Simulation summary

Q: What does r2SCAN+rVV10 give for the NaErTi<sub>2</sub>O<sub>6</sub> (111) surface [Pmc2<sub>1</sub>]?
A: The γ<sub>surf</sub> is 1.50 J m-2.

In experiments on Cu (Fm-3m), the mean surface energy is 1.65 J/m².
Task: estimate the DFT (r2SCAN) result for the Cu (311) surface.
Answer: γ<sub>surf</sub> 1.84 J m-2

Task: estimate the DFT (r2SCAN) result for the Y<sub>3</sub>U<sub>2</sub>Ru<sub>4</sub> (001) surface [C2/m].
Answer: γ<sub>surf</sub> 1.37 J m-2

Q: What does DFT (r2SCAN) give for the (11-20) surface of KAlTiO4 [P31c]?
A: The γ<sub>surf</sub> is 1.15 J m-2.

Q: What does r2SCAN+rVV10 give for the δ-GaSe (0001) surface [P6<sub>3</sub>mc]?
A: The γ<sub>surf</sub> is 0.13 J m-2.

Task: estimate the DFT (r2SCAN) result for the GaAl<sub>2</sub>N<sub>3</sub> (101) surface [Cm].
Answer: γ<sub>surf</sub> 2.23 J m-2

Q: What does DFT (r2SCAN) give for the Na<sub>3</sub>CuO<sub>2</sub> (001) surface [P4<sub>2</sub>/mnm]?
A: The γ<sub>surf</sub> is 0.44 J m-2.

Task: estimate the DFT (r2SCAN) result for the Nb<sub>4</sub>NiGe (100) surface [I422] (spin polarization neglected).
Answer: γ<sub>surf</sub> 2.70 J m-2